DFT results

[DFT (LDA)] a (110) superlattice of rutile TiO2 and SnO2, 2 and 1 cation planes in turn, stress-free (remark: not checked against measurements; the rutile cell can't hold a distortion that may lower it): energy relative to 0.667 rutile TiO2 + 0.333 rutile SnO2 = 102.4 meV per formula unit